DFT results

Crystal  Space group  System  Functional  Adsorption energy of CO in the RPA [eV]
(010)-oriented ErNiGe surface  No. 62  -  RPA, on RPBE's structures  -1.33
Al2SiS  I-42d  (110) surface, sites: 1  RPA, on RPBE's structures  -0.34